First-principles data

Compound  Symmetry  System  Theory  Remark  Result
SnBa  Cmcm  neutral tin vacancy (V_Sn), tin chemical potential at its upper limit  r2SCAN  -  E_f 1.9 eV
ZnMgTe₂  I4̄2d  samarium incorporated on the zinc sublattice (Sm_Zn)  r2SCAN+rVV10 with HSE06 band edges  further charges may be stable  E_ZPL (hole capture, initial charge 0) 2.25 eV; relaxation energy for hole capture in charge state 0 0.17 eV; average phonon energy for hole capture in charge state 0 24 meV; HR factor S, lower limit (h⁺ capture, charge state 0) 7.1; classical nonradiative hole-trapping barrier (defect charge 0 before capture) 6.35 eV; luminescence band maximum for radiative capture of a hole by the defect with charge 0 2.08 eV